| compound | symmetry | functional | energy of formation [eV per atom] |
|---|---|---|---|
| Ag2MgSrSi2 | P-3m1, #164 | r2SCAN+SOC | -0.2 |